Relaxed structures from a DFT study of these cases:
- a 2-atom Fe cluster on bare TiC(100)
- a single Fe adatom on bare TiC(100)
- a 3-atom Fe cluster on bare TiC(100)
- a 4-atom Fe cluster on bare TiC(100)
- a 5-atom Fe cluster on bare TiC(100)
- a 6-atom Fe cluster on bare TiC(100)

They can include metastable forms and reference structures, such as a clean host or a free molecule. Learned potentials proposed many of the starting structures, and made any amorphous part.

A slab (C52Fe4Ti52, net moment 11.4 μB), relaxed in r2SCAN+rVV10 with the first 52 atoms held:
108
Lattice="11.0156 0 0 0 11.0156 0 0 0 25" pbc="T T F"
C 0 0 2
Ti 2.118 0.424 2
C 4.237 0.847 2
Ti 6.355 1.271 2
C 8.474 1.695 2
Ti 10.592 2.118 2
C 1.695 2.542 2
Ti 3.813 2.966 2
C 5.932 3.389 2
Ti 8.05 3.813 2
C 10.168 4.237 2
Ti 1.271 4.66 2
C 3.389 5.084 2
Ti 5.508 5.508 2
C 7.626 5.932 2
Ti 9.745 6.355 2
C 0.847 6.779 2
Ti 2.966 7.202 2
C 5.084 7.626 2
Ti 7.202 8.05 2
C 9.321 8.474 2
Ti 0.424 8.897 2
C 2.542 9.321 2
Ti 4.66 9.745 2
C 6.779 10.168 2
Ti 8.897 10.592 2
Ti 0 0 4.16
C 2.118 0.424 4.16
Ti 4.237 0.847 4.16
C 6.355 1.271 4.16
Ti 8.474 1.695 4.16
C 10.592 2.118 4.16
Ti 1.695 2.542 4.16
C 3.813 2.966 4.16
Ti 5.932 3.389 4.16
C 8.05 3.813 4.16
Ti 10.168 4.237 4.16
C 1.271 4.66 4.16
Ti 3.389 5.084 4.16
C 5.508 5.508 4.16
Ti 7.626 5.932 4.16
C 9.745 6.355 4.16
Ti 0.847 6.779 4.16
C 2.966 7.202 4.16
Ti 5.084 7.626 4.16
C 7.202 8.05 4.16
Ti 9.321 8.474 4.16
C 0.424 8.897 4.16
Ti 2.542 9.321 4.16
C 4.66 9.745 4.16
Ti 6.779 10.168 4.16
C 8.897 10.592 4.16
C 0.001 0 6.33
Ti 2.121 0.418 6.29
C 4.239 0.845 6.316
Ti 6.352 1.264 6.288
C 8.475 1.691 6.338
Ti 10.591 2.12 6.306
C 1.695 2.541 6.338
Ti 3.813 2.961 6.285
C 5.928 3.387 6.322
Ti 8.05 3.813 6.296
C 10.168 4.237 6.291
Ti 1.271 4.661 6.296
C 3.393 5.087 6.322
Ti 5.508 5.513 6.285
C 7.626 5.933 6.338
Ti 9.745 6.354 6.306
C 0.846 6.782 6.338
Ti 2.969 7.209 6.288
C 5.082 7.629 6.316
Ti 7.2 8.055 6.29
C 9.32 8.473 6.33
Ti 0.425 8.899 6.289
C 2.543 9.324 6.317
Ti 4.66 9.745 6.287
C 6.777 10.165 6.317
Ti 8.896 10.59 6.289
Ti 4.246 0.831 8.391
Ti 8.439 1.627 8.413
Ti 1.75 2.491 8.412
Ti 5.89 3.374 8.382
Ti 10.168 4.237 8.373
Ti 3.431 5.099 8.382
Ti 7.571 5.983 8.412
Ti 0.882 6.847 8.413
Ti 5.075 7.642 8.391
Ti 9.31 8.505 8.4
Ti 2.555 9.331 8.392
Ti 6.766 10.158 8.392
Ti 0.011 10.984 8.4
C 2.134 0.416 8.503
C 6.348 1.253 8.504
C 3.822 2.953 8.5
C 7.987 3.8 8.516
C 1.334 4.673 8.516
C 5.499 5.52 8.5
C 2.973 7.221 8.504
C 7.187 8.058 8.503
C 0.433 8.908 8.506
C 4.66 9.745 8.5
C 8.888 10.581 8.506
C 10.602 2.067 8.601
C 9.734 6.407 8.601
Fe 8.352 3.871 10.321
Fe 0.969 4.602 10.321
Fe 10.453 2.824 10.378
Fe 9.884 5.649 10.378

A slab (C52Fe4Ti52, net moment 11.4 μB), relaxed in r2SCAN+rVV10 with the first 52 atoms held:
108
Lattice="11.0156 0 0 0 11.0156 0 0 0 25" pbc="T T F"
C 0 0 2
Ti 2.118 0.424 2
C 4.237 0.847 2
Ti 6.355 1.271 2
C 8.474 1.695 2
Ti 10.592 2.118 2
C 1.695 2.542 2
Ti 3.813 2.966 2
C 5.932 3.389 2
Ti 8.05 3.813 2
C 10.168 4.237 2
Ti 1.271 4.66 2
C 3.389 5.084 2
Ti 5.508 5.508 2
C 7.626 5.932 2
Ti 9.745 6.355 2
C 0.847 6.779 2
Ti 2.966 7.202 2
C 5.084 7.626 2
Ti 7.202 8.05 2
C 9.321 8.474 2
Ti 0.424 8.897 2
C 2.542 9.321 2
Ti 4.66 9.745 2
C 6.779 10.168 2
Ti 8.897 10.592 2
Ti 0 0 4.16
C 2.118 0.424 4.16
Ti 4.237 0.847 4.16
C 6.355 1.271 4.16
Ti 8.474 1.695 4.16
C 10.592 2.118 4.16
Ti 1.695 2.542 4.16
C 3.813 2.966 4.16
Ti 5.932 3.389 4.16
C 8.05 3.813 4.16
Ti 10.168 4.237 4.16
C 1.271 4.66 4.16
Ti 3.389 5.084 4.16
C 5.508 5.508 4.16
Ti 7.626 5.932 4.16
C 9.745 6.355 4.16
Ti 0.847 6.779 4.16
C 2.966 7.202 4.16
Ti 5.084 7.626 4.16
C 7.202 8.05 4.16
Ti 9.321 8.474 4.16
C 0.424 8.897 4.16
Ti 2.542 9.321 4.16
C 4.66 9.745 4.16
Ti 6.779 10.168 4.16
C 8.897 10.592 4.16
Ti 2.117 0.423 6.295
C 4.234 0.844 6.338
Ti 6.355 1.273 6.298
C 8.477 1.693 6.337
Ti 10.595 2.121 6.295
C 1.693 2.543 6.32
Ti 3.808 2.97 6.291
C 5.931 3.392 6.323
Ti 8.053 3.819 6.291
C 10.169 4.239 6.319
Ti 1.27 4.661 6.291
C 3.388 5.082 6.317
Ti 5.506 5.508 6.287
C 7.627 5.931 6.319
Ti 9.748 6.351 6.29
C 0.848 6.777 6.317
Ti 2.963 7.2 6.294
C 5.082 7.627 6.328
Ti 7.205 8.039 6.28
C 9.324 8.476 6.329
Ti 0.423 8.896 6.295
C 2.545 9.32 6.332
Ti 4.656 9.743 6.295
C 6.78 10.166 6.293
Ti 8.902 10.593 6.295
C 11.014 11.014 6.333
Ti 6.791 10.109 8.338
Ti 0.027 0.002 8.409
Ti 4.186 0.875 8.414
Ti 8.512 1.741 8.412
Ti 1.687 2.554 8.396
Ti 5.922 3.432 8.387
Ti 10.176 4.247 8.396
Ti 3.38 5.083 8.394
Ti 7.632 5.927 8.394
Ti 0.852 6.77 8.394
Ti 5.077 7.583 8.397
Ti 9.344 8.434 8.398
Ti 2.517 9.304 8.408
C 2.109 0.428 8.506
C 6.343 1.325 8.509
C 10.597 2.127 8.503
C 3.798 2.973 8.505
C 8.06 3.826 8.508
C 1.269 4.661 8.501
C 5.505 5.509 8.499
C 9.751 6.354 8.501
C 2.96 7.189 8.502
C 7.208 8.032 8.513
C 0.436 8.887 8.505
C 4.638 9.721 8.602
C 8.929 10.579 8.602
Fe 6.393 1.096 10.361
Fe 5.385 9.967 10.405
Fe 8.144 10.515 10.405
Fe 6.68 10.658 12.235

A slab (C52Fe4Ti52, net moment 10.8 μB), relaxed in RPBE with the first 52 atoms held:
108
Lattice="11.0156 0 0 0 11.0156 0 0 0 25" pbc="T T F"
C 0 0 2
Ti 2.118 0.424 2
C 4.237 0.847 2
Ti 6.355 1.271 2
C 8.474 1.695 2
Ti 10.592 2.118 2
C 1.695 2.542 2
Ti 3.813 2.966 2
C 5.932 3.389 2
Ti 8.05 3.813 2
C 10.168 4.237 2
Ti 1.271 4.66 2
C 3.389 5.084 2
Ti 5.508 5.508 2
C 7.626 5.932 2
Ti 9.745 6.355 2
C 0.847 6.779 2
Ti 2.966 7.202 2
C 5.084 7.626 2
Ti 7.202 8.05 2
C 9.321 8.474 2
Ti 0.424 8.897 2
C 2.542 9.321 2
Ti 4.66 9.745 2
C 6.779 10.168 2
Ti 8.897 10.592 2
Ti 0 0 4.16
C 2.118 0.424 4.16
Ti 4.237 0.847 4.16
C 6.355 1.271 4.16
Ti 8.474 1.695 4.16
C 10.592 2.118 4.16
Ti 1.695 2.542 4.16
C 3.813 2.966 4.16
Ti 5.932 3.389 4.16
C 8.05 3.813 4.16
Ti 10.168 4.237 4.16
C 1.271 4.66 4.16
Ti 3.389 5.084 4.16
C 5.508 5.508 4.16
Ti 7.626 5.932 4.16
C 9.745 6.355 4.16
Ti 0.847 6.779 4.16
C 2.966 7.202 4.16
Ti 5.084 7.626 4.16
C 7.202 8.05 4.16
Ti 9.321 8.474 4.16
C 0.424 8.897 4.16
Ti 2.542 9.321 4.16
C 4.66 9.745 4.16
Ti 6.779 10.168 4.16
C 8.897 10.592 4.16
Ti 2.12 0.42 6.316
C 4.239 0.844 6.343
Ti 6.352 1.265 6.314
Ti 10.591 2.119 6.332
Ti 3.812 2.961 6.311
C 5.928 3.386 6.349
Ti 8.048 3.812 6.327
C 10.168 4.237 6.323
Ti 1.273 4.662 6.327
C 3.393 5.087 6.349
Ti 5.509 5.512 6.311
Ti 9.745 6.354 6.333
Ti 2.969 7.208 6.314
C 5.082 7.629 6.343
Ti 7.201 8.053 6.316
Ti 0.425 8.898 6.316
C 2.543 9.323 6.344
Ti 4.66 9.745 6.312
C 6.777 10.166 6.344
Ti 8.896 10.591 6.316
C 0 0.002 6.359
C 8.475 1.689 6.366
C 1.696 2.539 6.365
C 7.625 5.934 6.365
C 0.846 6.784 6.366
C 9.321 8.472 6.359
Ti 4.245 0.831 8.442
Ti 5.887 3.373 8.435
Ti 10.168 4.237 8.425
Ti 3.434 5.101 8.435
Ti 5.076 7.642 8.442
Ti 2.556 9.331 8.444
Ti 6.765 10.159 8.444
Ti 8.438 1.628 8.471
Ti 1.75 2.492 8.47
Ti 7.571 5.981 8.47
Ti 0.883 6.846 8.471
Ti 9.31 8.506 8.454
Ti 0.011 10.983 8.454
C 2.133 0.416 8.571
C 6.348 1.254 8.575
C 3.822 2.954 8.573
C 7.992 3.802 8.579
C 1.329 4.671 8.579
C 5.499 5.519 8.572
C 2.973 7.22 8.576
C 7.188 8.058 8.571
C 0.433 8.909 8.576
C 4.66 9.745 8.571
C 8.888 10.58 8.576
C 10.6 2.074 8.695
C 9.736 6.4 8.695
Fe 8.334 3.864 10.39
Fe 0.989 4.609 10.39
Fe 10.45 2.842 10.474
Fe 9.888 5.63 10.474

A slab (C52Fe4Ti52, net moment 10.8 μB), relaxed in RPBE with the first 52 atoms held:
108
Lattice="11.0156 0 0 0 11.0156 0 0 0 25" pbc="T T F"
C 0 0 2
Ti 2.118 0.424 2
C 4.237 0.847 2
Ti 6.355 1.271 2
C 8.474 1.695 2
Ti 10.592 2.118 2
C 1.695 2.542 2
Ti 3.813 2.966 2
C 5.932 3.389 2
Ti 8.05 3.813 2
C 10.168 4.237 2
Ti 1.271 4.66 2
C 3.389 5.084 2
Ti 5.508 5.508 2
C 7.626 5.932 2
Ti 9.745 6.355 2
C 0.847 6.779 2
Ti 2.966 7.202 2
C 5.084 7.626 2
Ti 7.202 8.05 2
C 9.321 8.474 2
Ti 0.424 8.897 2
C 2.542 9.321 2
Ti 4.66 9.745 2
C 6.779 10.168 2
Ti 8.897 10.592 2
Ti 0 0 4.16
C 2.118 0.424 4.16
Ti 4.237 0.847 4.16
C 6.355 1.271 4.16
Ti 8.474 1.695 4.16
C 10.592 2.118 4.16
Ti 1.695 2.542 4.16
C 3.813 2.966 4.16
Ti 5.932 3.389 4.16
C 8.05 3.813 4.16
Ti 10.168 4.237 4.16
C 1.271 4.66 4.16
Ti 3.389 5.084 4.16
C 5.508 5.508 4.16
Ti 7.626 5.932 4.16
C 9.745 6.355 4.16
Ti 0.847 6.779 4.16
C 2.966 7.202 4.16
Ti 5.084 7.626 4.16
C 7.202 8.05 4.16
Ti 9.321 8.474 4.16
C 0.424 8.897 4.16
Ti 2.542 9.321 4.16
C 4.66 9.745 4.16
Ti 6.779 10.168 4.16
C 8.897 10.592 4.16
C 0.004 0.003 6.349
Ti 2.119 0.428 6.312
Ti 6.356 1.27 6.332
Ti 10.595 2.124 6.315
C 1.693 2.545 6.343
Ti 3.811 2.97 6.317
Ti 8.051 3.814 6.317
C 10.17 4.24 6.343
Ti 1.271 4.66 6.312
C 3.388 5.081 6.343
Ti 5.506 5.507 6.315
Ti 9.747 6.351 6.316
C 0.849 6.776 6.343
Ti 2.963 7.196 6.314
Ti 7.202 8.051 6.336
Ti 0.423 8.893 6.311
C 2.538 9.318 6.349
Ti 4.659 9.743 6.326
C 6.779 10.168 6.32
Ti 8.899 10.593 6.325
C 4.236 0.85 6.367
C 8.472 1.699 6.367
C 5.931 3.388 6.36
C 7.626 5.933 6.361
C 5.085 7.621 6.366
C 9.322 8.471 6.366
Ti 0.044 0.016 8.435
Ti 1.686 2.559 8.442
Ti 10.182 4.247 8.443
Ti 3.375 5.074 8.443
Ti 0.856 6.763 8.442
Ti 2.498 9.305 8.434
Ti 6.779 10.166 8.423
Ti 4.18 0.898 8.47
Ti 8.51 1.763 8.471
Ti 5.921 3.423 8.456
Ti 7.637 5.899 8.455
Ti 5.048 7.558 8.47
Ti 9.378 8.423 8.469
C 2.11 0.435 8.573
C 10.599 2.136 8.576
C 3.798 2.974 8.572
C 8.059 3.825 8.576
C 1.271 4.66 8.571
C 5.499 5.496 8.577
C 9.759 6.347 8.573
C 2.958 7.185 8.575
C 0.433 8.885 8.572
C 4.602 9.733 8.581
C 8.956 10.602 8.581
C 6.346 1.318 8.698
C 7.211 8.006 8.692
Fe 4.949 9.796 10.388
Fe 8.608 10.54 10.388
Fe 6.497 0.551 10.465
Fe 7.059 8.775 10.466

A slab (C52Fe5Ti52, net moment 15.6 μB), relaxed in r2SCAN+rVV10 with the first 52 atoms held:
109
Lattice="11.0156 0 0 0 11.0156 0 0 0 25" pbc="T T F"
C 0 0 2
Ti 2.118 0.424 2
C 4.237 0.847 2
Ti 6.355 1.271 2
C 8.474 1.695 2
Ti 10.592 2.118 2
C 1.695 2.542 2
Ti 3.813 2.966 2
C 5.932 3.389 2
Ti 8.05 3.813 2
C 10.168 4.237 2
Ti 1.271 4.66 2
C 3.389 5.084 2
Ti 5.508 5.508 2
C 7.626 5.932 2
Ti 9.745 6.355 2
C 0.847 6.779 2
Ti 2.966 7.202 2
C 5.084 7.626 2
Ti 7.202 8.05 2
C 9.321 8.474 2
Ti 0.424 8.897 2
C 2.542 9.321 2
Ti 4.66 9.745 2
C 6.779 10.168 2
Ti 8.897 10.592 2
Ti 0 0 4.16
C 2.118 0.424 4.16
Ti 4.237 0.847 4.16
C 6.355 1.271 4.16
Ti 8.474 1.695 4.16
C 10.592 2.118 4.16
Ti 1.695 2.542 4.16
C 3.813 2.966 4.16
Ti 5.932 3.389 4.16
C 8.05 3.813 4.16
Ti 10.168 4.237 4.16
C 1.271 4.66 4.16
Ti 3.389 5.084 4.16
C 5.508 5.508 4.16
Ti 7.626 5.932 4.16
C 9.745 6.355 4.16
Ti 0.847 6.779 4.16
C 2.966 7.202 4.16
Ti 5.084 7.626 4.16
C 7.202 8.05 4.16
Ti 9.321 8.474 4.16
C 0.424 8.897 4.16
Ti 2.542 9.321 4.16
C 4.66 9.745 4.16
Ti 6.779 10.168 4.16
C 8.897 10.592 4.16
Ti 2.118 0.422 6.294
C 4.232 0.845 6.288
Ti 6.361 1.274 6.302
C 8.478 1.701 6.334
Ti 10.59 2.122 6.293
C 1.695 2.545 6.339
Ti 3.807 2.967 6.296
C 5.931 3.398 6.319
Ti 8.049 3.816 6.289
C 10.163 4.239 6.329
Ti 1.27 4.667 6.288
C 3.386 5.086 6.33
Ti 5.508 5.511 6.285
C 7.628 5.93 6.329
Ti 9.746 6.355 6.29
C 0.846 6.777 6.318
Ti 2.964 7.204 6.289
C 5.085 7.628 6.33
Ti 7.205 8.049 6.287
C 9.324 8.474 6.317
Ti 0.423 8.893 6.289
C 2.544 9.318 6.338
Ti 4.658 9.744 6.298
C 6.782 10.161 6.33
Ti 8.902 10.584 6.282
C -0.001 11.013 6.325
Ti 4.245 0.847 8.351
Ti 8.518 1.666 8.408
Ti 1.651 2.585 8.412
Ti 5.897 3.455 8.395
Ti 10.188 4.257 8.4
Ti 3.37 5.124 8.402
Ti 7.635 5.97 8.398
Ti 0.836 6.778 8.392
Ti 5.092 7.603 8.399
Ti 9.332 8.463 8.392
Ti 2.512 9.264 8.419
Ti 6.825 10.126 8.398
Ti 10.988 11 8.389
C 2.07 0.415 8.533
C 6.388 1.244 8.466
C 10.594 2.123 8.502
C 1.26 4.67 8.507
C 5.504 5.53 8.511
C 9.752 6.366 8.501
C 2.957 7.197 8.506
C 7.219 8.042 8.5
C 0.422 8.883 8.505
C 8.909 10.582 8.504
C 3.801 3.01 8.594
C 8.082 3.843 8.598
C 4.679 9.703 8.602
Fe 6.222 1.364 10.329
Fe 2.486 0.496 10.351
Fe 4.086 2.316 10.4
Fe 7.44 3.546 10.36
Fe 4.54 10.476 10.377

A slab (C52Fe5Ti52, net moment 13.6 μB), relaxed in r2SCAN+rVV10 with the first 52 atoms held:
109
Lattice="11.0156 0 0 0 11.0156 0 0 0 25" pbc="T T F"
C 0 0 2
Ti 2.118 0.424 2
C 4.237 0.847 2
Ti 6.355 1.271 2
C 8.474 1.695 2
Ti 10.592 2.118 2
C 1.695 2.542 2
Ti 3.813 2.966 2
C 5.932 3.389 2
Ti 8.05 3.813 2
C 10.168 4.237 2
Ti 1.271 4.66 2
C 3.389 5.084 2
Ti 5.508 5.508 2
C 7.626 5.932 2
Ti 9.745 6.355 2
C 0.847 6.779 2
Ti 2.966 7.202 2
C 5.084 7.626 2
Ti 7.202 8.05 2
C 9.321 8.474 2
Ti 0.424 8.897 2
C 2.542 9.321 2
Ti 4.66 9.745 2
C 6.779 10.168 2
Ti 8.897 10.592 2
Ti 0 0 4.16
C 2.118 0.424 4.16
Ti 4.237 0.847 4.16
C 6.355 1.271 4.16
Ti 8.474 1.695 4.16
C 10.592 2.118 4.16
Ti 1.695 2.542 4.16
C 3.813 2.966 4.16
Ti 5.932 3.389 4.16
C 8.05 3.813 4.16
Ti 10.168 4.237 4.16
C 1.271 4.66 4.16
Ti 3.389 5.084 4.16
C 5.508 5.508 4.16
Ti 7.626 5.932 4.16
C 9.745 6.355 4.16
Ti 0.847 6.779 4.16
C 2.966 7.202 4.16
Ti 5.084 7.626 4.16
C 7.202 8.05 4.16
Ti 9.321 8.474 4.16
C 0.424 8.897 4.16
Ti 2.542 9.321 4.16
C 4.66 9.745 4.16
Ti 6.779 10.168 4.16
C 8.897 10.592 4.16
Ti 2.12 0.42 6.288
C 4.235 0.846 6.325
Ti 6.342 1.268 6.287
C 8.474 1.695 6.29
Ti 10.605 2.122 6.287
C 1.697 2.544 6.325
Ti 3.812 2.969 6.288
C 5.93 3.391 6.337
Ti 8.047 3.824 6.294
C 10.169 4.24 6.337
Ti 1.274 4.667 6.289
C 3.387 5.087 6.317
Ti 5.504 5.511 6.291
C 7.626 5.931 6.331
Ti 9.746 6.358 6.291
C 0.849 6.782 6.318
Ti 2.966 7.202 6.287
C 5.082 7.623 6.318
Ti 7.201 8.047 6.292
C 9.321 8.474 6.331
Ti 0.428 8.893 6.291
C 2.544 9.318 6.317
Ti 4.657 9.738 6.289
C 6.778 10.165 6.337
Ti 8.9 10.581 6.294
C 0.002 11.014 6.337
Ti 8.473 1.695 8.304
Ti 4.199 0.834 8.392
Ti 1.732 2.556 8.392
Ti 5.873 3.433 8.414
Ti 10.207 4.3 8.415
Ti 3.38 5.099 8.392
Ti 7.615 5.961 8.404
Ti 0.86 6.79 8.393
Ti 5.071 7.615 8.393
Ti 9.332 8.444 8.404
Ti 2.551 9.306 8.392
Ti 6.74 10.105 8.415
Ti 0.058 10.972 8.414
C 2.13 0.413 8.505
C 6.305 1.26 8.544
C 10.642 2.13 8.544
C 3.802 2.976 8.505
C 1.278 4.677 8.505
C 5.495 5.514 8.504
C 9.752 6.37 8.507
C 2.966 7.202 8.501
C 7.195 8.036 8.507
C 0.436 8.891 8.504
C 4.653 9.728 8.505
C 8.045 3.839 8.579
C 8.902 10.566 8.58
Fe 8.766 0.233 10.368
Fe 6.702 1.34 10.367
Fe 10.245 2.049 10.367
Fe 8.181 3.156 10.368
Fe 8.473 1.695 12.171

A slab (C52Fe5Ti52, net moment 13.2 μB), relaxed in RPBE with the first 52 atoms held:
109
Lattice="11.0156 0 0 0 11.0156 0 0 0 25" pbc="T T F"
C 0 0 2
Ti 2.118 0.424 2
C 4.237 0.847 2
Ti 6.355 1.271 2
C 8.474 1.695 2
Ti 10.592 2.118 2
C 1.695 2.542 2
Ti 3.813 2.966 2
C 5.932 3.389 2
Ti 8.05 3.813 2
C 10.168 4.237 2
Ti 1.271 4.66 2
C 3.389 5.084 2
Ti 5.508 5.508 2
C 7.626 5.932 2
Ti 9.745 6.355 2
C 0.847 6.779 2
Ti 2.966 7.202 2
C 5.084 7.626 2
Ti 7.202 8.05 2
C 9.321 8.474 2
Ti 0.424 8.897 2
C 2.542 9.321 2
Ti 4.66 9.745 2
C 6.779 10.168 2
Ti 8.897 10.592 2
Ti 0 0 4.16
C 2.118 0.424 4.16
Ti 4.237 0.847 4.16
C 6.355 1.271 4.16
Ti 8.474 1.695 4.16
C 10.592 2.118 4.16
Ti 1.695 2.542 4.16
C 3.813 2.966 4.16
Ti 5.932 3.389 4.16
C 8.05 3.813 4.16
Ti 10.168 4.237 4.16
C 1.271 4.66 4.16
Ti 3.389 5.084 4.16
C 5.508 5.508 4.16
Ti 7.626 5.932 4.16
C 9.745 6.355 4.16
Ti 0.847 6.779 4.16
C 2.966 7.202 4.16
Ti 5.084 7.626 4.16
C 7.202 8.05 4.16
Ti 9.321 8.474 4.16
C 0.424 8.897 4.16
Ti 2.542 9.321 4.16
C 4.66 9.745 4.16
Ti 6.779 10.168 4.16
C 8.897 10.592 4.16
Ti 2.118 0.423 6.322
C 4.232 0.845 6.315
Ti 6.362 1.273 6.329
Ti 10.59 2.121 6.319
Ti 3.804 2.968 6.323
C 5.931 3.402 6.344
Ti 8.048 3.814 6.311
Ti 1.27 4.666 6.314
Ti 5.508 5.512 6.312
Ti 9.744 6.352 6.318
C 0.846 6.777 6.345
Ti 2.964 7.206 6.316
Ti 7.204 8.048 6.314
C 9.325 8.472 6.344
Ti 0.424 8.893 6.314
Ti 4.658 9.745 6.323
Ti 8.903 10.583 6.306
C 8.481 1.7 6.357
C 1.693 2.545 6.366
C 10.16 4.238 6.36
C 3.384 5.086 6.356
C 7.628 5.928 6.36
C 5.083 7.631 6.359
C 2.545 9.319 6.369
C 6.783 10.159 6.357
C 0.001 11.012 6.352
Ti 4.239 0.849 8.409
Ti 5.893 3.461 8.444
Ti 0.837 6.777 8.443
Ti 9.336 8.459 8.442
Ti 10.987 10.995 8.44
C 6.396 1.251 8.503
Ti 8.528 1.662 8.464
Ti 1.65 2.587 8.47
Ti 10.192 4.256 8.458
Ti 3.367 5.125 8.451
Ti 7.631 5.97 8.458
Ti 5.09 7.602 8.455
Ti 2.513 9.263 8.479
Ti 6.835 10.111 8.455
C 2.075 0.418 8.614
C 10.597 2.121 8.572
C 1.254 4.67 8.579
C 5.499 5.535 8.576
C 9.749 6.363 8.573
C 2.956 7.199 8.577
C 7.22 8.037 8.569
C 0.424 8.883 8.577
C 8.912 10.578 8.576
C 3.802 3.015 8.666
C 8.066 3.828 8.713
C 4.683 9.713 8.719
Fe 6.205 1.365 10.305
Fe 2.496 0.518 10.423
Fe 4.079 2.302 10.476
Fe 7.465 3.46 10.46
Fe 4.589 10.516 10.485

A slab (C52Fe5Ti52, net moment 12.8 μB), relaxed in RPBE with the first 52 atoms held:
109
Lattice="11.0156 0 0 0 11.0156 0 0 0 25" pbc="T T F"
C 0 0 2
Ti 2.118 0.424 2
C 4.237 0.847 2
Ti 6.355 1.271 2
C 8.474 1.695 2
Ti 10.592 2.118 2
C 1.695 2.542 2
Ti 3.813 2.966 2
C 5.932 3.389 2
Ti 8.05 3.813 2
C 10.168 4.237 2
Ti 1.271 4.66 2
C 3.389 5.084 2
Ti 5.508 5.508 2
C 7.626 5.932 2
Ti 9.745 6.355 2
C 0.847 6.779 2
Ti 2.966 7.202 2
C 5.084 7.626 2
Ti 7.202 8.05 2
C 9.321 8.474 2
Ti 0.424 8.897 2
C 2.542 9.321 2
Ti 4.66 9.745 2
C 6.779 10.168 2
Ti 8.897 10.592 2
Ti 0 0 4.16
C 2.118 0.424 4.16
Ti 4.237 0.847 4.16
C 6.355 1.271 4.16
Ti 8.474 1.695 4.16
C 10.592 2.118 4.16
Ti 1.695 2.542 4.16
C 3.813 2.966 4.16
Ti 5.932 3.389 4.16
C 8.05 3.813 4.16
Ti 10.168 4.237 4.16
C 1.271 4.66 4.16
Ti 3.389 5.084 4.16
C 5.508 5.508 4.16
Ti 7.626 5.932 4.16
C 9.745 6.355 4.16
Ti 0.847 6.779 4.16
C 2.966 7.202 4.16
Ti 5.084 7.626 4.16
C 7.202 8.05 4.16
Ti 9.321 8.474 4.16
C 0.424 8.897 4.16
Ti 2.542 9.321 4.16
C 4.66 9.745 4.16
Ti 6.779 10.168 4.16
C 8.897 10.592 4.16
Ti 2.119 0.421 6.315
Ti 6.345 1.268 6.32
C 8.474 1.695 6.323
Ti 10.602 2.121 6.32
Ti 3.813 2.969 6.315
Ti 8.048 3.821 6.326
Ti 1.274 4.666 6.316
C 3.387 5.087 6.342
Ti 5.505 5.511 6.317
Ti 9.746 6.357 6.317
C 0.849 6.782 6.343
Ti 2.966 7.202 6.312
C 5.082 7.623 6.343
Ti 7.201 8.048 6.317
Ti 0.427 8.894 6.317
C 2.545 9.318 6.342
Ti 4.657 9.739 6.316
Ti 8.899 10.585 6.326
C 4.236 0.846 6.352
C 1.696 2.544 6.352
C 5.929 3.391 6.363
C 10.17 4.241 6.364
C 7.626 5.931 6.356
C 9.321 8.474 6.356
C 6.777 10.164 6.364
C 0.002 11.014 6.363
Ti 4.198 0.833 8.445
Ti 8.473 1.695 8.382
Ti 1.733 2.556 8.445
Ti 3.381 5.099 8.442
Ti 0.861 6.789 8.443
Ti 5.071 7.616 8.443
Ti 2.551 9.306 8.442
Ti 5.874 3.433 8.469
Ti 10.207 4.3 8.469
Ti 7.615 5.962 8.454
Ti 9.332 8.443 8.454
Ti 6.74 10.106 8.47
Ti 0.057 10.972 8.469
C 2.13 0.413 8.576
C 6.307 1.26 8.622
C 10.64 2.129 8.622
C 3.802 2.976 8.576
C 8.044 3.841 8.649
C 1.279 4.677 8.575
C 5.495 5.514 8.574
C 9.752 6.37 8.576
C 2.966 7.202 8.571
C 7.195 8.036 8.576
C 0.436 8.89 8.574
C 4.652 9.728 8.576
C 8.903 10.564 8.649
Fe 8.767 0.229 10.455
Fe 6.688 1.337 10.464
Fe 10.259 2.052 10.464
Fe 8.18 3.16 10.455
Fe 8.473 1.695 12.241
